First-principles data

Task: estimate the DD-PBE0 on HSE06 geometries result for an Ag-on-Al substitution (Ag_Al) in alpha-Al2O3 (charge 0, spin 1, about C3 symmetry, nucleus: O with 3 Al at 1.82 to 1.95 Å and 1 Ag at 2.04 Å, 2.04 Å from the atom with the most spin, mean of 3 alike).
Answer: isotropic ¹⁷O hyperfine coupling a -31.7 MHz, axial ¹⁷O hyperfine coupling b (A∥ = a + 2b) -16.2 MHz, quadrupole coupling eQVzz/h of ¹⁷O -3.40 MHz and net spin on the atom (in its Voronoi cell) 0.174 electrons

Task: estimate the HSE06 hybrid DFT result for Nb on Hf's site next to a vacancy of O in monoclinic HfO2 [P21/c] (charge 0, spin 1/2, on the O site with 4 Hf at a mean 2.20 Å, about C1 symmetry, nucleus: O with 1 Nb at 2.04 Å and 2 Hf at 2.05 to 2.11 Å, 2.04 Å from the atom with the most spin).
Answer: isotropic ¹⁷O hyperfine coupling a 1.67 MHz, axial ¹⁷O hyperfine coupling b (A∥ = a + 2b) -5.27 MHz, net spin on the atom (in its Voronoi cell) 0.048 electrons and net p spin on the atom (in its PAW sphere) 0.014 electrons